DFT results

formula  space group  system  theory  remark  change in formation energy at a hydrostatic volume change of -1.5% (charge +1, Fermi level at the valence band top) [meV]  change in formation energy at a hydrostatic volume change of +1.5% (charge +1, Fermi level at the valence band top) [meV]  change in formation energy at -2% biaxial strain in the (001) plane (charge +1, Fermi level at the valence band top) [meV]  change in formation energy at +2% biaxial strain in the (001) plane (charge +1, Fermi level at the valence band top) [meV]  change in formation energy at -1% strain under uniaxial stress along [100] in the most favourable orientation (charge +1, Fermi level at the valence band top) [meV]  change in formation energy at +1% strain under uniaxial stress along [100] in the most favourable orientation (charge +1, Fermi level at the valence band top) [meV]
wurtzite aluminum nitride  P63mc  C_N-S_N, lowest-energy structure taken separately for each charge  hybrid DFT (HSE06)  not checked against measurements  310  -303  552  -531  87  -101